Formula & Space group & Method & Remark & Result \\
\hline
WLuF$_{6}$ & Fm-3m & HSE06 & doubtful: the result may have an error that comes from the set-up or the analysis & lowest zone-center optical phonon frequency (negative if imaginary) -1465 cm⁻¹ \\
AgIn3Sb2Te2 & P-4m2 & optB88-vdW & - & V/N 36.4 A^3/atom \\